Calculated properties

At the r2SCAN+rVV10 level, monoclinic InBa2SbO (space group P2_1/m, monoclinic) shows a √⟨u_a²⟩ of Sb at 298 K of 0.111 Å, a u_rms(Sb) along b at 298 K of 0.099 Å, a root-mean-square displacement of antimony along the c axis at 298 K of 0.124 Å, a √⟨u_a²⟩ of O at 298 K of 0.113 Å, a u_rms(O) along b at 298 K of 0.112 Å and a root-mean-square displacement of oxygen along the c axis at 298 K of 0.124 Å.
At the r2SCAN+rVV10 level, CsTlY2S4 (space group P-6m2) shows a root-mean-square displacement of cesium along the c axis at 298 K of 0.111 Å, a r.m.s. amplitude of thermal vibration of Cs transverse to the c-axis at T = 298 K of 0.122 Å, a root-mean-square displacement of thallium along the c axis at 298 K of 0.158 Å, a r.m.s. amplitude of thermal vibration of Tl transverse to the c-axis at T = 298 K of 0.140 Å, a root-mean-square displacement of yttrium along the c axis at 298 K of 0.096 Å and a r.m.s. amplitude of thermal vibration of Y transverse to the c-axis at T = 298 K of 0.083 Å.